Calculated properties

CsMn₄N₃ in P4/mmm, #123 | DFT-r2SCAN | heat of formation -0.3 eV atom⁻¹
Ca₅Pt₂Sn in I4/mcm, #140 | DFT-PBE | heat of formation -0.8 eV atom⁻¹
PdCuZn₂ in Fm-3m, #225 | DFT-r2SCAN | heat of formation -0.3 eV atom⁻¹
Lu4Pt7As6 in Im-3m | DFT-r2SCAN | heat of formation -0.8 eV atom⁻¹
CsFe2P2 in I4/mmm | DFT-r2SCAN | heat of formation -0.5 eV atom⁻¹
ThNi8BeSi4 in I4/mcm | DFT-r2SCAN | heat of formation -0.6 eV atom⁻¹
PdGa₂ in Fm-3m, #225 | DFT-r2SCAN | heat of formation -0.4 eV atom⁻¹
Fe₄AlSi₃ in R3, #146 | DFT-PBEsol | heat of formation -0.5 eV atom⁻¹
RbMnBr3 in Cmcm | r²SCAN+U | heat of formation -1.6 eV atom⁻¹
Ga₂O₃ in Pbcn, #60 | DFT-r2SCAN | heat of formation -2.0 eV atom⁻¹ [observed: Ga2O3 (monoclinic, C2/m): formation enthalpy -1089.1 kJ/mol (298 K)]
SiH₃I in Cmc2₁, #36 | r²SCAN+rVV10 | heat of formation -0.1 eV atom⁻¹
AgSc₂Se₄ in Fd-3m, #227 | r²SCAN+rVV10 | heat of formation -1.4 eV atom⁻¹
Fe2V4O13 in C2/m | r²SCAN+U | heat of formation -2.0 eV atom⁻¹
TiBeGe in P4/nmm, #129 | r²SCAN+rVV10 | heat of formation -0.4 eV atom⁻¹
KRu₄P₄ in Cmmm, #65, spin-paired calculation | r²SCAN+rVV10 | heat of formation -0.5 eV atom⁻¹
C₈N₄S₂ in Imm2, #44 | r²SCAN+rVV10 | heat of formation 0.6 eV atom⁻¹
La₂Mn₂GaGe₃ in I-4m2, #119 | DFT-PBE | heat of formation -0.6 eV atom⁻¹
BaAu₂ in Pnma, #62 | DFT-PBE | heat of formation -0.6 eV atom⁻¹
Sc3OsC4 in Immm | DFT-PBE | heat of formation -0.4 eV atom⁻¹
TiReP in Ima2 | DFT-r2SCAN | heat of formation -0.9 eV atom⁻¹
KBiF₄ in P2₁/m, #11 | DFT-r2SCAN | heat of formation -2.8 eV atom⁻¹
YMg₃ in R-3m, #166 | DFT-PBE | heat of formation -0.1 eV atom⁻¹
LaGe₂SbSe₆ in R3, #146 | rev-vdW-DF2 | heat of formation -0.6 eV atom⁻¹
KBe₂F₅ in P321, #150 | r²SCAN+rVV10 | heat of formation -3.5 eV atom⁻¹
NaAuTe in Cmcm, #63 | rev-vdW-DF2 | heat of formation -0.5 eV atom⁻¹
LuAuSi in P6₃mc, #186, spin-paired calculation | DFT-r2SCAN | heat of formation -0.8 eV atom⁻¹
CdInGaS4 in R3m | r²SCAN+rVV10 | heat of formation -0.7 eV atom⁻¹
tetragonal AgInS₂ | DFT-PBE | heat of formation -0.4 eV atom⁻¹
KMn₂O₄ in P2₁/m, #11 | DFT-r2SCAN | heat of formation -2.1 eV atom⁻¹
As₅N₂S₈Br₅ in P1, #1 | r²SCAN+D4 | heat of formation 0.0 eV atom⁻¹
(SCl₂)(PSCl₃) in P1, #1 | r²SCAN+D4 | heat of formation -0.5 eV atom⁻¹
Ca₃Mn₄Si₄ in I4/mmm, #139 | DFT-r2SCAN | heat of formation -0.5 eV atom⁻¹